When a (10-10)-oriented surface of YZn2Ga intermetallic (P63/mmc) (11.1 Å film) is calculated with PBEsol, the electronic density of states near the Fermi level (within about 0.2 eV) is 0.357 states/eV per atom.

We ran r2SCAN+D3(BJ)-ATM on Au6CuAl2 (Fmmm) and found that its electronic density of states near the Fermi level (within about 0.2 eV) is 0.269 states/eV per atom.

When a (10-10)-oriented film of Y3PSe2 (about 14 Å thick ({211} on the underlying cubic axes)) is calculated with HSE06, the electronic density of states near the Fermi level (within about 0.2 eV) is 0.314 states/eV per atom.

We ran HSE06 on a (101)-oriented surface of Nb8Ru intermetallic (I4/mmm) (6.1 Å film) and found that its electronic density of states near the Fermi level (within about 0.2 eV) is 0.782 states/eV per atom.